DFT results

[r2SCAN+rVV10 with HSE06 band edges] body-centered cubic Na(110) on top of cubic RbI(100), lattice match 3 (remark: this method failed a lab check: a barrier's change between two metals on one substrate): n-type Schottky barrier height = 0.764 eV, p-type Schottky barrier height = 3.84 eV